{"compound": "ZrSe5", "space_group": "Cmcm", "method": "vdW-DF2", "remark": "without LO-TO splitting", "maximum zone-center phonon frequency (no LO-TO splitting) [cm-1]": 268}
{"compound": "ZrNi₂Ge₃", "space_group": "No. 139", "method": "PET-OMat-S (machine-learned potential)", "remark": "without LO-TO splitting", "maximum zone-center phonon frequency (no LO-TO splitting) [cm-1]": 334}
{"compound": "Ca₃Zn₄", "space_group": "No. 71", "method": "PBEsol", "remark": "without LO-TO splitting", "maximum zone-center phonon frequency (no LO-TO splitting) [cm-1]": 194}
{"compound": "ZrMoO₄", "space_group": "No. 65", "method": "PBEsol", "remark": "without LO-TO splitting", "maximum zone-center phonon frequency (no LO-TO splitting) [cm-1]": 749}
{"compound": "Ba₂Cu₃Se₂O₂", "space_group": "No. 139", "method": "r²SCAN", "remark": "without LO-TO splitting", "maximum zone-center phonon frequency (no LO-TO splitting) [cm-1]": 416}
{"compound": "KGeF₃", "space_group": "No. 11", "method": "PBEsol", "remark": "without LO-TO splitting", "maximum zone-center phonon frequency (no LO-TO splitting) [cm-1]": 545}
{"compound": "ordered Cd₀.₂Zn₀.₈Se₀.₄Te₀.₆", "space_group": "No. 8", "method": "PBEsol", "remark": "without LO-TO splitting", "maximum zone-center phonon frequency (no LO-TO splitting) [cm-1]": 215}
{"compound": "Y₂Ni₃", "space_group": "No. 64", "method": "PET-OMat-S (machine-learned potential)", "remark": "without LO-TO splitting", "maximum zone-center phonon frequency (no LO-TO splitting) [cm-1]": 263}
{"compound": "Sc4GaC2Bi", "space_group": "P-6m2", "method": "PBEsol", "remark": "without LO-TO splitting", "maximum zone-center phonon frequency (no LO-TO splitting) [cm-1]": 539}
{"compound": "CoNiAl₆", "space_group": "No. 160", "method": "MACE-MPA-0 (machine-learned potential)", "remark": "without LO-TO splitting", "maximum zone-center phonon frequency (no LO-TO splitting) [cm-1]": 336}
{"compound": "Zr₂TiS₄Se₂", "space_group": "No. 8", "method": "rVV10", "remark": "without LO-TO splitting", "maximum zone-center phonon frequency (no LO-TO splitting) [cm-1]": 321}
{"compound": "BaSrAgBi", "space_group": "F-43m", "method": "PBEsol", "remark": "without LO-TO splitting", "maximum zone-center phonon frequency (no LO-TO splitting) [cm-1]": 99}
{"compound": "TiAgAl₂", "space_group": "No. 99", "method": "PET-OMat-S (machine-learned potential)", "remark": "without LO-TO splitting", "maximum zone-center phonon frequency (no LO-TO splitting) [cm-1]": 296}
{"compound": "Hf3ZrIn3", "space_group": "P63/m", "method": "MACE-MPA-0 (machine-learned potential)", "remark": "without LO-TO splitting", "maximum zone-center phonon frequency (no LO-TO splitting) [cm-1]": 140}
{"compound": "Ir₄PtAl₅", "space_group": "No. 123", "method": "PBEsol", "remark": "without LO-TO splitting", "maximum zone-center phonon frequency (no LO-TO splitting) [cm-1]": 441}
{"compound": "Zn5SeTe4", "space_group": "I-4m2", "method": "PBEsol", "remark": "without LO-TO splitting", "maximum zone-center phonon frequency (no LO-TO splitting) [cm-1]": 210}